First-principles data

Q: What does transition-state theory on ωB97M-V//r2SCAN+rVV10 give for the reaction O-H* + GaCl3 → O-GaCl2* + HCl on a-Al₂O₃ slab with 7.2 surface OH per nm² (surface cell area 1.11 nm², p = 10 Pa) (remark: r2SCAN+rVV10 missed its lab check on sticking probabilities; one patch of a glass that a learned potential made; other bonds change too; the saddle covers only part of the step; the slab has a lower form)?
A: The decadic logarithm of the reverse reaction rate constant, k in s⁻¹, at 250 °C is 9.6.

Q: What does transition-state theory on ωB97M-V//r2SCAN+rVV10 give for the reaction F* + Hf(MeCp)2Me(OMe) → OMe* + Hf(MeCp)2MeF (Hf(MeCp)2Me(OMe) = methoxo(methyl)bis(methylcyclopentadienyl)hafnium) on a-SiO₂ with 4.1 F/nm² (surface cell area 1.45 nm², p = 10 Pa) (remark: r2SCAN+rVV10 missed its lab check on sticking probabilities; a higher saddle may lie on the way; an unconfirmed saddle; from a constrained structure, not a true saddle; one patch of a glass that a learned potential made; the slab has a lower form)?
A: The decadic logarithm of the reverse reaction rate constant, k in s⁻¹, at 250 °C is 4.2 and the decadic logarithm of the reaction probability per incident molecule at 250 °C is -6.2.

Q: What does transition-state theory on optB88-vdW//r2SCAN+rVV10 give for the reaction 2 C8H17S* → C16H34S* + S* at a full inhibitor layer of 1-octanethiol (bound by OctSH → C8H17S* + ½ H2; 5.6 per nm²) on clean TiN (100) facet (supercell area of 1.78 nm²) (remark: r2SCAN+rVV10 missed its lab check on layers' densities and losses; a higher saddle may lie on the way; other bonds change too; the products may lie far above their lowest places; with estimated vibrations)?
A: The decadic logarithm of the reverse reaction rate constant, k in s⁻¹, at 250 °C is 3.6.

Task: estimate the transition-state theory on ωB97M-V//r2SCAN+rVV10 result for the reaction Mo(cht)(CO)2* + H2 → MoH(CO)2(cht·H)* (and then MoC9H10O2 leaves to the gas) on Si(100)-(2×1), with one H on each dimer atom, carrying the product of Mo(cht)(CO)3 → Mo(cht)(CO)2* + CO (surface cell area 1.18 nm², p = 10 Pa) (remark: not checked against measurements; with estimated vibrations).
Answer: decadic logarithm of the reverse reaction rate constant, k in s⁻¹, at 250 °C 5.8

Task: estimate the transition-state theory on rev-vdW-DF2//r2SCAN+rVV10 result for the reaction C4H9S* + H2 → Et2S + H* at a full inhibitor layer of diethyl sulfide (bound by Et2S → C4H9S* + ½ H2; 2.7 per nm²) on Cu(111) (clean surface) (surface cell area 1.48 nm², p = 10 Pa) (remark: r2SCAN+rVV10 missed its lab check on layers' densities and losses).
Answer: decadic logarithm of the reverse reaction rate constant, k in s⁻¹, at 250 °C 0.5 and decadic logarithm of the reaction probability per incident molecule at 250 °C -7.8

Q: What does transition-state theory on r2SCAN+rVV10 give for the reaction [C4H9S]* + Y(MeCp)3 → MeCp* + [C4H9S]Y(MeCp)2 (Y(MeCp)3 = tris(methylcyclopentadienyl)yttrium) at a full inhibitor layer of butanethiol (bound by BuSH + OH* → C4H9S* + H2O; 3.3 per nm²) on a-HfO₂ slab with 6.7 surface OH per nm² (surface cell area 1.19 nm², p = 10 Pa) (remark: not checked against measurements; from a constrained structure, not a true saddle; in the adsorbed product the ligand only bridges to the surface; one patch of a glass that a learned potential made; with estimated vibrations)?
A: The decadic logarithm of the reverse reaction rate constant, k in s⁻¹, at 250 °C is 5.7.

Q: What does transition-state theory on rev-vdW-DF2//r2SCAN+rVV10 give for the reaction [C3H2N2]H* + MoCl5 → [C3H2N2]MoCl4* + HCl at a full inhibitor layer of imidazole (bound by imidazole → C3H3N2* + ½ H2; 6.1 per nm²) on W(110) (clean surface) (surface cell area 1.48 nm², p = 10 Pa) (remark: not checked against measurements; each molecule is taken to wait as the bound ion; from a constrained structure, not a true saddle; with estimated vibrations)?
A: The decadic logarithm of the reverse reaction rate constant, k in s⁻¹, at 400 °C is 5.1 and the decadic logarithm of the reaction probability per incident molecule at 400 °C is -2.5.

Q: What does transition-state theory on rev-vdW-DF2//r2SCAN+rVV10 give for the reaction C12H28NSi* → CH2* + C11H26NSi* at a full inhibitor layer of (dimethylamino)dimethyl(octyl)silane (bound by SiMe2(nOct)(NMe2) → SiC12H28N* + ½ H2; 2.6 per nm²) on Mo(110) (clean surface) (supercell area of 1.54 nm²) (remark: r2SCAN+rVV10 missed its lab check on layers' densities and losses; an unconfirmed saddle; the products may lie far above their lowest places; with estimated vibrations)?
A: The decadic logarithm of the reverse reaction rate constant, k in s⁻¹, at 250 °C is 7.7.

Q: What does transition-state theory on rev-vdW-DF2//r2SCAN+rVV10 give for the reaction C5H14NSi* → CH2* + C4H12NSi* at a full inhibitor layer of (dimethylamino)trimethylsilane (bound by SiMe3(NMe2) → SiC5H14N* + ½ H2; 1.9 per nm²) on Ru(0001) (clean surface) (supercell area of 1.57 nm²) (remark: r2SCAN+rVV10 missed its lab check on layers' densities and losses; a lower path may exist; the products may lie far above their lowest places; with estimated vibrations)?
A: The decadic logarithm of the reverse reaction rate constant, k in s⁻¹, at 250 °C is 8.9.

Task: estimate the transition-state theory on optB88-vdW//r2SCAN+rVV10 result for the reaction O-H* + Ru(tmm)(CO)3 → O-Ru(CO)3(tmm·H)* (Ru(tmm)(CO)3 = tricarbonyl(trimethylenemethane)ruthenium) at a full inhibitor layer of aniline (bound by aniline + OH* → C6H6N* + H2O; 2.7 per nm²), less one molecule per cell, on amorphous MoO₃ with 4.1 × 10¹⁴ OH/cm² (model of Mo native oxide) (surface cell area 1.46 nm², p = 10 Pa) (remark: not checked against measurements; a structure isn't fully relaxed; from a constrained structure, not a true saddle; one patch of a glass that a learned potential made; with estimated vibrations).
Answer: decadic logarithm of the reverse reaction rate constant, k in s⁻¹, at 250 °C 7.7

Task: estimate the transition-state theory on optB88-vdW//r2SCAN+rVV10 result for the reaction [C4H9S]* + MoCl5 → Cl* + [C4H9S]MoCl4 at a full inhibitor layer of butanethiol (bound by BuSH → C4H9S* + ½ H2; 6.1 per nm²) on bare Co(0001) (1.47 nm² cell, gas at 10 Pa) (remark: not checked against measurements; a higher saddle may lie on the way; an inhibitor lifts off the surface, over an unknown barrier; from a constrained structure, not a true saddle; includes a rearrangement of the surface; the top may be a constrained point on the way into the layer; with estimated vibrations).
Answer: decadic logarithm of the reverse reaction rate constant, k in s⁻¹, at 400 °C -2.7 and decadic logarithm of the reaction probability per incident molecule at 400 °C -18.6